DFT results

## GeLi₂Te₄Zn [I4̄2m]
PBEsol results
ΔHf: -0.45 eV/atom

## SrAg2Ga [R-3m]
HSE06 results
lowest q = 0 optical phonon frequency ν_opt (minus sign if imaginary): 44.35 cm-1

## NaYIn2Br6 [R3], +5.4% shear strain between [0001] and [11-20]
HISS results
calculated Eg: 4.50 eV

## Al₂AuCu₉ [P3̄m1]
WC results
average DOS within approximately ±0.4 eV of the Fermi level: 0.297 states/eV per atom

## ClFILa [R3m], +1.5% (0001) biaxial strain, out-of-plane dimension fixed
HSE06+D3 results
calculated Eg: 4.34 eV

## Ag₂CSc₂ [R3̄m]
PBEsol results
second-order elastic constant C33: 162.1 GPa
second-order elastic constant C44: 42.63 GPa
unscreened plasma energy averaged over polarisation directions: 3.239 eV
bare in-plane plasma frequency ωp,ab: 3.660 eV
Drude ħω_p (c-axis component): 2.162 eV
ρ0λ averaged over transport directions: 18.27 10⁻¹⁶ Ω m²

## TiVCo2P2 [P-4m2]
PBEsol results
polycrystalline shear wave velocity: 4.010 km s⁻¹
elastic Debye temperature θD: 570.2 K

## ordered MgAs₀.₅P₃.₅ [P1]
PET-OMAD-S (machine-learned potential) results
ΔHf: -0.30 eV/atom